Calculated properties

TaNb2HfO8 (Pmmm); SevenNet-0 (machine-learned potential) (remark: doubtful: the cell and its end members may not have kept one structure); energy of mixing from Nb3HfO8 and Ta3HfO8 in the Pmmm structure -6.542 meV/atom